amorphous Ga-Zn-O with Ga:Zn = 5:1, Ga atom (bonded to 5 O at 1.88 to 1.97 Å), defect-free quenched configuration #1 by HSE06 on r2SCAN geometries (remark: such values missed their lab check; a learned potential made the glass) -> quadrupole coupling C_Q of ⁷¹Ga 11.7 MHz
amorphous InGaZnO4, O atom (of a hydroxyl; neighbours Ga at 1.88 Å (which has 4 O), Zn at 2.06 Å (5 O); H at 0.992 Å; 0.99 Å from the defect) at interstitial H (charge +1; as a hydroxyl; nearest metals Zn at 2.3 Å, Ga at 2.4 Å, Zn at 2.8 Å, In at 3.0 Å and Ga at 3.1 Å) by LAK ΔSCF on r2SCAN geometries (remark: a learned potential made the glass; the structure isn't a minimum in HSE06; includes a lasting rearrangement of the glass; without the cell's charged background, about 0.2 eV higher per unit of positive charge) -> core-level O 1s binding-energy shift (relative to its element's mean in the defect-free film) 1.78 eV
HF2⁻-mediated Si–N bond breaking in the Si(NH2)(OH)2-NHSiH3 cluster model of silicon nitride in water, associative pathway, 3 additional explicit waters, etchant concentration 1 mol/L by r2SCAN-D4/SMD//B3LYP-D4 (remark: this method missed its lab check) -> Gibbs energy of the reactant complex relative to the separated reactants (25 °C) -5.9 kJ/mol, Gibbs energy of the first transition state relative to the separated reactants (Si-F forms, 25 °C) 20.0 kJ/mol, Gibbs energy of the first intermediate relative to the separated reactants (adduct, 25 °C) -39.0 kJ/mol, Gibbs energy of the second intermediate relative to the separated reactants (adduct, 25 °C) 9.4 kJ/mol, Gibbs energy of the third intermediate relative to the separated reactants (adduct, 25 °C) -3.6 kJ/mol, Gibbs energy of the fourth transition state relative to the separated reactants (Si-N breaks, 25 °C) 3.8 kJ/mol
SiCl adsorbed on Rh(111) by optB88-vdW//rev-vdW-DF2 (remark: the same calculation in rev-vdW-DF2 missed its lab check) -> formation energy (against SiH4(g), HCl(g) and H2(g)) -2.80 eV
GaN(0001), with three Cl for every four top Ga atoms, band of the Ga-Cl stretch of Cl bonded to Ga (mixed with the motion of the slab's own bonds; 3 modes per cell), cell covering 1.0 square nanometres by rev-vdW-DF2 (remark: the slab has an unscreened polarization field) -> mean length of the stretching bonds 2.187 Å
near-interface H interstitial in nitrided SiO2/4H-SiC on the polar faces, 1.0 Å into the 4H-SiC from interface 1, the Si face, (0001), of 4H-SiC against nitrided SiO2, bonded to 1 C + 1 Si at charge +1, bonded to 2 Si at charge -1 by TASK (remark: one site in one model; its depth differs with its charge; the same calculation in HSE06 missed its lab check) -> effective correlation energy U (charge 0) -0.73 eV
Si(100)-(2×1), with one H on each dimer atom, surface Si atom (bonded to H and 2 Si, and to Cl of the adsorbate; level with the adsorbate-free surface's top heavy atom) beside reacted SOCl2 (split into ClOS (on Si) and Cl (on Si)), coverage 0.85 per nm² by HSE06 ΔSCF on r2SCAN+rVV10 geometries (remark: its lab check passed, but had no case like this; other products may be lower) -> core-level Si 2p3/2 binding energy (from the vacuum level of the adsorbate-free surface, calibrated to one measured line) 105.08 eV, core-level Si 2p3/2 binding-energy shift (relative to the substrate's own line) 1.17 eV
the reaction IrCl* → Ir* + Cl* on Ir(111) precovered with 16.5 Si per nm², 1.03 nm² cell by harmonic transition-state theory on optB88-vdW//rev-vdW-DF2 (remark: the same calculation in rev-vdW-DF2 missed its lab check on clean surfaces' barriers; the surface itself rearranges; the layer rearranges into a lower form than its reference; an adsorbed state may be short-lived; the layer has a lower arrangement that the search missed; the saddle has no imaginary mode on a rigid slab; counts from the reactant's rearranged layer; the top may be too high, as its layer is in a higher form than the reactant's; the layer is metastable) -> log10 of the forward rate constant in s⁻¹ (200 °C) 5.3, log10 of the forward rate constant in s⁻¹ (300 °C) 6.5, log10 of the forward rate constant in s⁻¹ (400 °C) 7.4
reaction [InCl2(H2O)4]⁺(aq) ⇌ [InCl2(OH)(H2O)3](aq) + H⁺(aq) by ωB97M-V/C-PCM//B3LYP-D4 with no outer waters and a literature proton hydration energy (remark: the same calculation in ωB97M-V/SMD missed its lab check) -> pKa at 25 °C 0.2
gas-phase dissociative ionization e⁻ + ZnEt → Zn + C2H5⁺ + 2 e⁻ by ωB97M-V//ωB97X-D3(BJ) (remark: not checked against measurements) -> thermochemical threshold energy at 0 K 8.41 eV
amorphous phase of In-Ga-Zn-O with 5:1:3 cation stoichiometry, Ga atom (bonded to 5 O at 1.84 to 2.06 Å), defect-free quenched configuration #3 by HSE06 on r2SCAN geometries (remark: such values missed their lab check; a learned potential made the glass) -> quadrupole coupling C_Q of ⁷¹Ga -15.0 MHz
OH-terminated a-SiO2, 4.1 OH/nm², etch step (*O)2SiF2 + HF(g) + HF(g) → (*O)SiF3 + *OH + HF(g) (HF breaking the Si-O back bond, with a second HF as the proton's relay; once the site has reacted with 1 HF), starting geometry around one Si atom: Si-F bonds of 1.57 and 1.58 Å, Si-O bonds of 1.59 and 1.61 Å, in a cell of 1.45 nm² by r2SCAN+rVV10 (remark: one patch of a glass that a learned potential made; one site of one small amorphous model; the surface is metastable, as it has a lower form) -> lower bound on the transition state's imaginary frequency 672 cm-1